Calculated properties

Within rev-vdW-DF2//r2SCAN+rVV10, the reaction GeH3C4H9(g) → GeH2C4H9* + H* (dissociative adsorption; GeH2C4H9 goes to the Si adatom and H to the Si rest atom) at an adatom and the nearest rest atom (bare Si and bare Si) on clean Si(111)-2×2 with adatoms (1.54 nm² cell) (remark: r2SCAN+rVV10 missed its lab check on barriers; a barrierless path may exist; a lower path may exist) is found to have an E_a from the adsorbed state of 0.72 eV, an energy of the transition state above the separated reactants of 0.19 eV, an energy barrier of the reverse step of 2.20 eV and an overall kinetic barrier (largest cumulative energy climb between any state and a later one) of 0.72 eV. The reaction O-Co(C5H5)* + N2H4 → O-Co(NHNH2)* + CpH (co-reactant's ligand exchange; following O-H* + CoCp2 → O-Co(C5H5)* + CpH; the grafted Co is bonded to one O and one OH of the surface) on hydroxylated α-cristobalite SiO2(101) with 4.9 single silanols per nm² (1.63 nm² cell) was studied in RPBE//r2SCAN+rVV10 (remark: r2SCAN+rVV10 missed its lab check on barriers; a lower path may exist; a spin crossing wasn't calculated; the reference surface isn't in its lowest form), where its E_a from the adsorbed state equals 1.43 eV and its barrier for the back reaction of the adsorbed products equals 0.74 eV. The reaction O-H* + O-ZnCl* → (O)2Zn* + HCl (later ligand exchange; following O-H* + ZnCl2 → O-ZnCl* + HCl; the grafted Zn is bonded to one O and one OH of the surface) on hydroxylated wz-ZnO(0001) at a bridging-OH density of 5.6 nm⁻² (1.08 nm² cell) was studied in HSE06-D3(BJ)//r2SCAN+rVV10 (remark: r2SCAN+rVV10 missed its lab check on barriers; the polar slab has an unscreened field; the saddle may be that of another motion), where its activation energy equals 2.73 eV, its transition-state energy relative to the adsorbed products equals 0.10 eV and its overall energy barrier including desorption (largest rise from any state to a subsequent one) equals 3.07 eV. Within RPBE//r2SCAN+rVV10, the reaction SiCl4 → SiCl3* + Cl* (dissociative adsorption) on Ir(111) clean surface (1.02 nm² cell) (remark: r2SCAN+rVV10 missed its lab check on barriers) is found to have an E_a from the adsorbed state of 0.01 eV, an energy of the transition state above the separated reactants of 0.80 eV, an energy barrier of the reverse step of 0.92 eV and an overall kinetic barrier (largest cumulative energy climb between any state and a later one) of 0.80 eV. Within rev-vdW-DF2//r2SCAN+rVV10, the ligand transfer F* + SiCl(CH3)3 → Cl* + SiF(CH3)3, which hands Cl to a top Al atom (originally bonded to 3 O and 3 F) on (0001) surface of fluorinated α-Al2O3, 15.3 F atoms/nm² (1.37 nm² cell) (remark: r2SCAN+rVV10 missed its lab check on barriers; a lower path may exist; a surface atom is also pulled from its site) is found to have an E_a from the adsorbed state of 2.48 eV, a ΔE_TS (relative to the separated reactants) of 2.19 eV, an activation energy of the reverse reaction, measured from an intermediate of 2.46 eV and an overall barrier including desorption (largest rise from any state to a later one) of 2.48 eV. The reaction NH2* → NH* + H* (ligand's decomposition on a metal; following NH3 → NH2* + H) on Ta(110) clean surface (1.23 nm² cell) was studied in r2SCAN+rVV10 (remark: not checked against measurements), where its activation barrier equals 0.15 eV and its energy barrier of the reverse step equals 1.88 eV. Within rev-vdW-DF2//r2SCAN+rVV10, the reaction GeCl4(g) → GeCl3* + Cl* (dissociative adsorption) at the two atoms of one dimer (bare Ge and bare Ge) on hydrogen-passivated (2×1) reconstruction of the germanium (001) surface, outside the reaction site (2.56 nm² cell) (remark: r2SCAN+rVV10 missed its lab check on barriers) is found to have an E_a from the adsorbed state of 0.19 eV, an energy of the transition state above the separated reactants of -0.23 eV, an energy barrier of the reverse step of 1.99 eV and an overall kinetic barrier (largest cumulative energy climb between any state and a later one) of 0.19 eV. Within HSE06-D3(BJ)//r2SCAN+rVV10 with a ωB97M-V cluster correction, the reaction SiH2(g) + CH3* → CH2(SiH3)* (insertion in a surface bond) at a surface Si atom on otherwise H-covered 4H-SiC(11-20) (a neighbouring C bears H, 1.07 nm² cell) (remark: not checked against measurements) is found to have an activation energy E_a measured from the adsorbed state of 1.00 eV, a ΔE_TS (vs. separated reactants) of 0.59 eV and an E_a (reverse) of 3.18 eV. The ligand transfer O* + SF4 → O-SF3* + F*, which hands F to a top La atom (originally bonded to 6 O) on pristine hexagonal La2O3(0001) (1.20 nm² cell) was studied in RPBE//r2SCAN+rVV10 (remark: not checked against measurements), where its E_a from the adsorbed state equals 0.01 eV, its ΔE_TS (relative to the separated reactants) equals -0.38 eV and its E_b,rev equals 0.45 eV. The etch step (*N)3Si(OH) + H2O(g) → (*N)2Si(OH)2 + *NH (H2O breaking the Si-N back bond) on a-Si3N4 with 4.3 NH2/nm² and 4.3 NH/nm² (at the Si that starts bonded to O at 1.65, N at 1.74, N at 1.75 and N at 1.77 Å, whose 1.77 Å bond breaks, 1.16 nm² cell) was studied in HSE06-D3(BJ)//r2SCAN+rVV10 (remark: r2SCAN+rVV10 missed its lab check on barriers; a lower path may exist; its edge-sharing tetrahedra may be unusually reactive; one patch of a glass that a learned potential made; one site of one small amorphous model; the surface is metastable, as it has a lower form), where its E_a (from the adsorbed state) equals 2.33 eV, its ΔE_TS vs. isolated reactants equals 1.72 eV and its E_a (reverse) equals 1.01 eV. The reaction ZnEt2 → ZnEt* + Et* (dissociative adsorption) on Ag(111) clean surface (1.15 nm² cell) was studied in rev-vdW-DF2//r2SCAN+rVV10 (remark: r2SCAN+rVV10 missed its lab check on barriers), where its E_a from the adsorbed state equals 0.30 eV, its energy of the transition state above the separated reactants equals -0.33 eV, its energy barrier of the reverse step equals 0.11 eV and its overall kinetic barrier (largest cumulative energy climb between any state and a later one) equals 0.30 eV. Within HSE06-D3(BJ)//r2SCAN+rVV10, the etch step (*Ge)(*Si)(*SiH)GeF + HF(g) + H2O(g) → (*Si)(*SiH)GeF2 + *GeH + H2O(g) (HF breaking the Ge-Ge back bond, with H2O as the proton's relay) on Si0.5Ge0.5(100)-(2×1):H (one H per dimer atom) (at the Ge that starts bonded to F at 1.77, Si at 2.40, Si at 2.47 and Ge at 2.44 Å, whose 2.44 Å bond breaks, 1.22 nm² cell) (remark: r2SCAN+rVV10 missed its lab check on barriers; one random arrangement of the alloy) is found to have an E_a (from the adsorbed state) of 1.85 eV, a ΔE_TS vs. isolated reactants of 0.88 eV and a transition-state energy relative to the adsorbed products of 0.90 eV. Within rev-vdW-DF2//r2SCAN+rVV10, the reaction H* + H* → H2(g) (recombinative desorption) at two neighbouring top atoms (In-H and In-H) on H/InN(0001) (H on three top atoms in four, 1.30 nm² cell) (remark: r2SCAN+rVV10 missed its lab check on barriers) is found to have an activation barrier of 1.05 eV. The reaction O-H* + O-Zr(NMe2)3* → (O)2Zr(NMe2)2* + HNMe2 (later ligand exchange; following O-H* + Zr(NMe2)4 → O-Zr(NMe2)3* + HNMe2; the grafted Zr is bonded to two O of the surface) on hydroxylated m-HfO2(-111) (2.3 terminal OH nm⁻², 2.3 bridging OH nm⁻²) (1.31 nm² cell) was studied in HSE06-D3(BJ)//r2SCAN+rVV10 (remark: r2SCAN+rVV10 missed its lab check on barriers), where its activation barrier equals 1.27 eV. Within RPBE//r2SCAN+rVV10, the reaction Co(C5H5)(CO)* → Co(C5H5)* + CO* (further dissociation; following CoCp(CO)2 → Co(C5H5)(CO)* + CO*; the grafted Co is bonded to four Co of the surface) on bare Co(0001) (0.84 nm² cell) (remark: not checked against measurements) is found to have an activation barrier of 0.21 eV and an activation energy of the reverse reaction starting from an intermediate of 0.34 eV. The etch step (*NH)2(*O)SiF + HF(g) → (*NH)(*O)SiF2 + *NH2 (HF breaking the Si-N back bond, with a neighbouring group of the surface as the proton's relay) on amorphous Si2N2O with 1.7 NH2, 3.4 OH and 3.4 NH per nm² (at a site where one Si atom starts bonded to F at 1.59, O at 1.64, N at 1.69, N at 1.71 Å, 1.18 nm² cell) was studied in HSE06-D3(BJ)//r2SCAN+rVV10 (remark: r2SCAN+rVV10 missed its lab check on barriers; its edge-sharing tetrahedra may be unusually reactive; one patch of a glass that a learned potential made; one site of one small amorphous model; the surface is metastable, as it has a lower form), where its E_a from the adsorbed state equals 1.36 eV, its ΔE_TS (relative to the separated reactants) equals 0.47 eV, its E_b,rev equals 1.61 eV and its overall barrier height, max(E_j − E_i) for state j after state i equals 1.36 eV. Within HSE06-D3(BJ)//r2SCAN+rVV10, the reaction WF6 → WF5* + F* (dissociative adsorption) on adsorbate-free AlN(10-10) (0.93 nm² cell) (remark: r2SCAN+rVV10 missed its lab check on barriers; a lower path may exist) is found to have an E_a from the adsorbed state of 0.01 eV and an energy of the transition state above the separated reactants of -4.00 eV. The reaction B-O + HBr → B-Br + H-O of one molecule with one B-O bond in Si28B6P4O75 glass (a borophosphosilicate with Si, B and P in the atomic proportions 14:3:2) (at the bond with the lowest transition state found) was studied in r2SCAN+rVV10 (remark: barely checked against measurements; the glass is a bond-switching model; probably about 0.2 eV too low, to judge by coupled cluster on molecules; the attacked bond doesn't fully break), where its ΔE‡ relative to the molecule's lowest minimum beside the bond equals 1.06 eV. Within rev-vdW-DF2//r2SCAN+rVV10, the reaction CH3* + H* → CH4(g) (recombinative desorption) at two bonded surface atoms (Ga-CH3 and As-H) on otherwise adsorbate-free GaAs(110) slab with an applied in-plane strain of +3.0% (1.44 nm² cell) (remark: r2SCAN+rVV10 missed its lab check on barriers; a higher saddle may lie on the way) is found to have an activation barrier of 1.50 eV and a barrier for the back reaction of the adsorbed products of 1.87 eV. Within r2SCAN+rVV10, the etch step *In + *OH + HF(g) + NH3(g) → *In-F + H2O(g) + NH3(g) (HF turning OH into H2O, with NH3 as the proton's relay) on hydroxylated C-type (bixbyite) In2O3(111) with 3.4 bridging OH per square nanometre (1.78 nm² cell) (remark: not checked against measurements; a higher saddle may lie on the way; the barrier may be largely the molecule's release from another site; the saddle covers only a later part of the step) is found to have an E_a (from the adsorbed state) of 0.19 eV and a ΔE_TS vs. isolated reactants of -1.82 eV. The reaction Ge-Ge + H2 → Ge-H + H-Ge of one molecule with one Ge-Ge bond in non-crystalline GeSe (at the bond with the lowest transition state found) was studied in r2SCAN on r2SCAN+rVV10 geometries (remark: barely checked against measurements; a learned potential made the glass; probably about 0.2 eV too low, to judge by coupled cluster on molecules), where its ΔE‡ relative to the molecule's lowest minimum beside the bond equals 0.41 eV. The reaction H(g) + F* → HF(g) (abstraction by a radical) at a surface C atom on otherwise H-covered diamond(111) (a neighbouring C bears H, 0.88 nm² cell) was studied in r2SCAN+rVV10 (remark: this method missed its lab check on barriers), where its E_a from the adsorbed state equals 0.67 eV, its energy of the transition state above the separated reactants equals 0.63 eV, its barrier for the back reaction of the adsorbed products equals 1.56 eV and its overall energy barrier including desorption (largest rise from any state to a later one) equals 0.67 eV.